[the Wannier-Mott model (on r²SCAN's masses and permittivity)] As1 Cu1 F2 Ra2 (P6₃/mmc, #194): exciton binding energy Eb (Wannier–Mott model) = 0.041 eV, exciton radius in the hydrogenic Wannier-Mott model = 28.3 Å
[the Wannier-Mott model (on r²SCAN's masses and permittivity)] As1 Bi1 Ca1 Sr1 Zn1 (Cmc2₁, #36): exciton binding energy Eb (Wannier–Mott model) = 0.007 eV, exciton radius in the hydrogenic Wannier-Mott model = 92.4 Å
[the Wannier-Mott model (on r²SCAN's masses and permittivity)] ordered In₀.₅Ga₀.₅S (P2₁/m, #11): exciton binding energy Eb (Wannier–Mott model) = 0.050 eV, exciton radius in the hydrogenic Wannier-Mott model = 24.1 Å
[the Wannier-Mott model (on r²SCAN's masses and permittivity)] Ca3 Cu2 F4 S2 (I4/mmm, #139): exciton binding energy Eb (Wannier–Mott model) = 0.261 eV, exciton radius in the hydrogenic Wannier-Mott model = 6.5 Å